First-principles data

Al7BN8 (Cm, No. 8), scandium substitutional on aluminum (Sc(Al)), an ordered alloy, on the 4b site with 4 N neighbours at a mean 1.90 Å
functional: DD-RSH-CAM
distance from the Sc atom to its nearest neighbour, N (charge -2): 2.07 Å
displacement of the Sc atom from the lattice site (charge -2): 0.19 Å
distance from the Sc atom to its nearest neighbour, N (charge -4): 2.07 Å
displacement of the Sc atom from the lattice site (charge -4): 0.18 Å

YAl3N4 (Cm, No. 8), scandium substitutional on yttrium (Sc(Y)), an ordered alloy
functional: DD-RSH-CAM
remark: this charge state isn't settled
distance from the Sc atom to its nearest neighbour, N (charge +2): 2.00 Å
displacement of the Sc atom from the lattice site (charge +2): 0.28 Å
distance from the Sc atom to its nearest neighbour, N (charge +1): 2.00 Å
displacement of the Sc atom from the lattice site (charge +1): 0.05 Å
distance from the Sc atom to its nearest neighbour, N (charge 0): 2.00 Å
displacement of the Sc atom from the lattice site (charge 0): 0.01 Å

ordered In0.125Al0.875N (Cm, No. 8), scandium substitutional on indium (Sc(In)), an ordered alloy
functional: DD-RSH-CAM
distance from the Sc atom to its nearest neighbour, N (charge +1): 2.00 Å
displacement of the Sc atom from the lattice site (charge +1): 0.02 Å